Simulation summary

Calculations on a (010) film of CaMg5Sn6 (about 14 Å thick ({110} on the underlying tetragonal axes), with Zn for the outermost Mg) with r2SCAN yield a vacuum work function of 4.19 eV.

With AM05, we obtain for Co4GaGe3 in R3 a density of states within about 0.4 eV of the Fermi energy of 0.735 states/eV per atom, a spin polarization near the Fermi level of -22.57 % and a largest local magnetic moment (spin contribution) of 0.252 Bohr magnetons.

Calculations on LaScVAsO8 in I-4m2 with DSH yield a median energy of optical transitions of 11.23 eV.

With HSE06, we obtain for the (100) surface of β-ZrSi in Cmcm (9.3 Å film) a vacuum work function of 3.96 eV.